Computed values

Calculations on the reaction O-H* + AlMe2(OiPr) → O-AlMe(OiPr)* + CH4 (AlMe2(OiPr) = isopropoxodimethylaluminium) at a full inhibitor layer of acetylacetone (enol) (bound by Hacac + OH* → C5H7O2* + H2O; 3.6 per nm²) on amorphous Al2O3 film surface with an areal OH density of 7.2/nm² (1.11 nm² supercell, gas pressure 10 Pa) with transition-state theory on rev-vdW-DF2//r²SCAN+rVV10 (remark: not checked against measurements; one patch of a glass that a learned potential made; the slab has a lower form; with estimated vibrations) yield an Arrhenius activation energy of the surface reaction starting from the adsorbed state at 250 °C of 1.61 eV, a log10 of the rate constant from the adsorbed state in s⁻¹ at 250 °C of -2.5, a log10(k_−1/s⁻¹) for the reverse step at 250 °C of -4.6 and a decadic logarithm of the reaction probability per incident molecule at 250 °C of -10.5. Calculations on the reaction NH2* + OctPO3H2 → C8H18O3P* + NH3 (OctPO3H2 = octylphosphonic acid) on amorphous Si3N4 with 4.3 NH2 and 4.3 NH per nm² (2.33 nm² cell, gas at 10 Pa) with transition-state theory on ωB97M-V//r²SCAN+rVV10 (remark: r2SCAN+rVV10 missed its lab check on sticking probabilities; its edge-sharing tetrahedra may be unusually reactive; one patch of a glass that a learned potential made; the slab has a lower form; with estimated vibrations) yield an Arrhenius activation energy of the surface reaction starting from the adsorbed state at 250 °C of 0.62 eV, a log10 of the rate constant from the adsorbed state in s⁻¹ at 250 °C of 7.9 and a decadic logarithm of the reaction probability per incident molecule at 250 °C of 0.0. With transition-state theory on ωB97M-V//r²SCAN+rVV10, we obtain for the reaction Mo(CO)6 → Mo(CO)5* + CO at a full inhibitor layer of 1,3-dimethylimidazol-2-ylidene (bound by IMe + H* → C5H9N2*; 0.7 per nm²) on amorphous SiO2 film surface with an areal OH density of 4.1/nm² (1.45 nm² supercell, gas pressure 10 Pa) (remark: not checked against measurements; an unconfirmed saddle; one patch of a glass that a learned potential made; the slab has a lower form; with estimated vibrations) an Arrhenius activation energy of the surface reaction starting from the adsorbed state at 250 °C of 1.16 eV, a log10 of the rate constant from the adsorbed state in s⁻¹ at 250 °C of 1.3, a log10(k_−1/s⁻¹) for the reverse step at 250 °C of 3.6 and a decadic logarithm of the reaction probability per incident molecule at 250 °C of -10.0. Calculations on the reaction Ru(EtCp)(dmpd) → C14H19Ru* + H* (by C-H scission; Ru(EtCp)(dmpd) = (2,4-dimethylpentadienyl)(ethylcyclopentadienyl)ruthenium) at a full inhibitor layer of butanethiol (bound by BuSH → C4H9S* + ½ H2; 5.7 per nm²), less one molecule per cell, on bare Ru(0001) slab (1.57 nm² supercell, gas pressure 10 Pa) with transition-state theory on rev-vdW-DF2//r²SCAN+rVV10 (remark: not checked against measurements; a higher saddle may lie on the way; with estimated vibrations) yield an Arrhenius activation energy of the surface reaction starting from the adsorbed state at 250 °C of 2.52 eV, a log10 of the rate constant from the adsorbed state in s⁻¹ at 250 °C of -10.3, a log10(k_−1/s⁻¹) for the reverse step at 250 °C of 10.0 and a decadic logarithm of the reaction probability per incident molecule at 250 °C of -25.0. Calculations on the reaction Hf(OtBu)4 → C16H35HfO4* + H* (by C-H scission; Hf(OtBu)4 = tetrakis(tert-butoxo)hafnium) at a full inhibitor layer of acetylacetone (enol) (bound by Hacac → C5H7O2* + ½ H2; 2.7 per nm²) on bare Cu(111) (1.48 nm² cell, gas at 10 Pa) with transition-state theory on optB88-vdW//r²SCAN+rVV10 (remark: not checked against measurements; the inhibitors move aside, over an unknown barrier; with estimated vibrations) yield an Arrhenius activation energy of the surface reaction starting from the adsorbed state at 250 °C of 1.44 eV, a log10 of the rate constant from the adsorbed state in s⁻¹ at 250 °C of -2.3, a log10(k_−1/s⁻¹) for the reverse step at 250 °C of 4.8 and a decadic logarithm of the reaction probability per incident molecule at 250 °C of -13.8. With transition-state theory on rev-vdW-DF2//r²SCAN+rVV10, we obtain for the reaction O-H* + MoO2Cl2 → O-MoO2Cl* + HCl at a full inhibitor layer of butylphosphonic acid (bound by BuPO3H2 + OH* → PC4H10O3* + H2O; 3.4 per nm²), less one molecule per cell, on amorphous TiO2 film surface with an areal OH density of 4.1/nm² (1.46 nm² supercell, gas pressure 10 Pa) (remark: not checked against measurements; a lower path may exist; an unconfirmed saddle; one patch of a glass that a learned potential made; the reference layer relaxed to a lower form; with estimated vibrations) an Arrhenius activation energy of the surface reaction starting from the adsorbed state at 400 °C of 1.27 eV, a log10 of the rate constant from the adsorbed state in s⁻¹ at 400 °C of 3.7 and a decadic logarithm of the reaction probability per incident molecule at 400 °C of -9.6. With transition-state theory on rev-vdW-DF2//r²SCAN+rVV10, we obtain for the reaction C6H9* + H2O → hexyne + OH* at a full inhibitor layer of 3-hexyne (bound by hexyne → C6H9* + ½ H2; 3.3 per nm²) on bare Mo(110) slab (1.54 nm² supercell, gas pressure 10 Pa) (remark: r2SCAN+rVV10 missed its lab check on layers' densities and losses) an Arrhenius activation energy of the surface reaction starting from the adsorbed state at 250 °C of 0.39 eV, a log10 of the rate constant from the adsorbed state in s⁻¹ at 250 °C of 9.5, a log10(k_−1/s⁻¹) for the reverse step at 250 °C of 4.9, an Arrhenius desorption energy E_des of the gaseous product, T = 250 °C of 1.93 eV, a log10 of the desorption rate constant of the gaseous product in s⁻¹ at 250 °C of 1.4 and a decadic logarithm of the reaction probability per incident molecule at 250 °C of -7.6. With transition-state theory on r²SCAN+rVV10, we obtain for the reaction EtOH → C2H5O* + H* (by C-H scission, on the surface's metal atoms; EtOH = ethanol) on bare TiN(100) slab (1.16 nm² supercell, gas pressure 10 Pa) (remark: this method missed its lab check on sticking probabilities; with estimated vibrations) an Arrhenius activation energy of the surface reaction starting from the adsorbed state at 250 °C of 1.61 eV, a log10(ν / s⁻¹) of the reaction out of the adsorbed state at 250 °C of 12.6, a log10 of the rate constant from the adsorbed state in s⁻¹ at 250 °C of -2.9, a log10(k_−1/s⁻¹) for the reverse step at 250 °C of 1.2 and a decadic logarithm of the reaction probability per incident molecule at 250 °C of -11.9. With transition-state theory on HSE06-D3(BJ)//r²SCAN+rVV10, we obtain for the reaction O-H* + Hf(NEtMe)4 → O-Hf(NEtMe)3* + HNEtMe (Hf(NEtMe)4 = tetrakis(ethylmethylamido)hafnium) at a full inhibitor layer of acetylacetone (enol) (bound by Hacac + OH* → C5H7O2* + H2O; 3.3 per nm²), less one molecule per cell, on amorphous HfO2 film surface with an areal OH density of 6.7/nm² (1.19 nm² supercell, gas pressure 10 Pa) (remark: not checked against measurements; crowded by its periodic images; one patch of a glass that a learned potential made; with estimated vibrations) an Arrhenius activation energy of the surface reaction starting from the adsorbed state at 250 °C of 1.82 eV and a log10 of the rate constant from the adsorbed state in s⁻¹ at 250 °C of -9.6. With transition-state theory on HSE06-D3(BJ)//r²SCAN+rVV10, we obtain for the reaction Mo(CO)6 → Mo(CO)5* + CO on amorphous InGaZnO4 film surface with an areal OH density of 6.9/nm² (1.16 nm² supercell, gas pressure 10 Pa) (remark: r2SCAN+rVV10 missed its lab check on sticking probabilities; one patch of a glass that a learned potential made; the slab has a lower form) an Arrhenius activation energy of the surface reaction starting from the adsorbed state at 250 °C of 1.16 eV, a log10 of the rate constant from the adsorbed state in s⁻¹ at 250 °C of 1.8, a log10(k_−1/s⁻¹) for the reverse step at 250 °C of 6.6 and a decadic logarithm of the reaction probability per incident molecule at 250 °C of -8.2. With transition-state theory on rev-vdW-DF2//r²SCAN+rVV10, we obtain for the reaction Hf(NEtMe)4 → C12H31HfN4* + H* (by C-H scission; Hf(NEtMe)4 = tetrakis(ethylmethylamido)hafnium) at a full inhibitor layer of ethanol (bound by EtOH → C2H5O* + ½ H2; 6.7 per nm²), less one molecule per cell, on bare W(110) slab (1.48 nm² supercell, gas pressure 10 Pa) (remark: not checked against measurements; the reference layer relaxed to a lower form; with estimated vibrations) an Arrhenius activation energy of the surface reaction starting from the adsorbed state at 250 °C of 1.74 eV, a log10 of the rate constant from the adsorbed state in s⁻¹ at 250 °C of -7.4, a log10(k_−1/s⁻¹) for the reverse step at 250 °C of 4.6 and a decadic logarithm of the reaction probability per incident molecule at 250 °C of -22.0.